Simulation summary

Crystal  Symmetry  Case  Method  Remark  Result  experiment
GaIn2BN4  P3m1  -  GGA-PBEsol  -  theoretical density 6.327 g/cm³; average nearest-neighbor distance 1.868 angstrom; lattice parameter a 3.223 angstrom; lattice parameter c 10.69 angstrom; mean distance d<sub>avg</sub> of the 4 nearest atoms from the In site 2.096 angstrom  -
Pb2HfTiO6  R3m  -  GGA-PBEsol  -  softest optical mode frequency at q = 0 (negative if unstable) -67.46 cm⁻¹; average high-frequency dielectric constant 6.901; long-wavelength index of refraction (isotropic average) 2.627; signed birefringence (n<sub>ε</sub> − n<sub>ω</sub>) -0.072  -
titanium dioxide  P4<sub>2</sub>/nmc  -  GGA-PBEsol  without LO-TO splitting  maximum zone-center phonon frequency (no LO-TO splitting) 674 cm⁻¹  TiO2 (rutile, P42/mnm): highest zone-centre phonon = 826 cm⁻¹ (B2g, highest Raman-active mode)
In<sub>7</sub>AlAs<sub>3</sub>Sb<sub>5</sub>  P3m1  -  PET-OMat-S (machine-learned potential)  -  formation energy -0.14 eV/atom  -
Zr<sub>2</sub>Co<sub>3</sub>Ga  P6<sub>3</sub>/mmc  -  GGA-PBE  -  formation energy -0.43 eV/atom  -
Au<sub>2</sub>MgGeS<sub>4</sub>  I-42m  -  GGA-PBEsol  -  theoretical density 5.960 g/cm³; average nearest-neighbor distance 2.334 angstrom; lattice parameter a 5.593 angstrom; lattice parameter c 11.03 angstrom; mean distance d<sub>avg</sub> of the 4 nearest atoms from the Mg site 2.484 angstrom  -
NbWS<sub>2</sub>Te<sub>2</sub>  P3m1  -  PBE+D3(BJ)  -  formation energy -0.60 eV/atom  -
R8 germanium  R-3  -  GGA-PBE  -  D(E) averaged from about 0.2 eV below to about 0.2 eV above E<sub>F</sub> 0.141 states/eV per atom; ΔE relative to P43212 7.35 meV/atom  -
CdZrCSe  P3m1  ε_[0001] = +1%, uniaxial  DFT-LDA  -  average volume per atom 21.4 Å³/atom  -
magnesium germanium nitride  P3m1  ε_[0001] = +3%, uniaxial  TPSS  -  ΔE vs. the undeformed cell 5.828 meV/atom; longitudinal stress in uniaxial tension (+) or compression (−) 7.487 GPa  -
Hf2ZrTiS2Se6  Cm  +1.5% biaxial strain in the (100) plane  rev-vdW-DF2  -  average volume per atom 24.0 Å³/atom  -
VPt<sub>2</sub>Se<sub>4</sub>Te<sub>2</sub>  P-3m1  (0001) plane strained biaxially by -2%  PBE+D3(BJ)  -  lattice parameter a 3.734 angstrom; lattice parameter c 16.05 angstrom; theoretical density 8.673 g/cm³; average nearest-neighbor distance 2.566 angstrom; minimum distance from Te to its nearest neighbors 2.618 angstrom; longest Te bond length in the first coordination shell 2.618 angstrom  -